First-principles data

Crystal  Case  Theory  Remark  Result
C2H5 on Ru(0001) in the presence of preadsorbed acac (2.5 ligands/nm²)  1.59 nm² cell, acac: acetylacetonate  r2SCAN+rVV10//rev-vdW-DF2  the same calculation in rev-vdW-DF2 missed its lab check on clean surfaces  formation energy (against CH4(g) and H2(g)) 1.32 eV
CH2OH on CO-precovered Ir(111) (3.9 CO/nm²)  A = 1.03 nm²  optB88-vdW//rev-vdW-DF2  the same calculation in rev-vdW-DF2 missed its lab check on clean surfaces  formation energy (against CH4(g), H2O(g) and H2(g)) 0.91 eV; change in adsorption energy from the clean surface (positive if weaker) 0.17 eV
Ni(cyclo[CCHCHCHCH])(NO) adsorbed on Ni-terminated δ-Ni2Si(100) (axes b < a < c) precovered with 15.3 Si per nm²  A = 1.05 nm²  r2SCAN+rVV10//rev-vdW-DF2  the same calculation in rev-vdW-DF2 missed its lab check on clean surfaces; the surface itself rearranges; an adsorbed state may be short-lived  formation energy (against Ni(s), CH4(g), NH3(g), H2O(g) and H2(g)) 7.69 eV
CHCCHC adsorbate on Al/Cu-terminated θ-phase CuAl2(101)  -  rev-vdW-DF2  this method missed its lab check  formation energy (against CH4(g) and H2(g)) 6.42 eV
SiH3SiH2 adsorbed on Cl-precovered Rh(211) with 5.6 Cl atoms per nm²  A = 1.07 nm²  RPBE//rev-vdW-DF2  the same calculation in rev-vdW-DF2 missed its lab check on clean surfaces; a bond is so stretched that an adsorbate may be little more than its pieces; an adsorbed state may be short-lived  formation energy (against SiH4(g) and H2(g)) -0.42 eV; change in adsorption energy from the clean surface (positive if weaker) 1.47 eV